Computed values

formula, symmetry, functional, mean atomic volume [Å³/atom]
In4TeSe2S, P3m1, PET-MAD-S 1.6+D3(BJ) (machine-learned potential), 30.0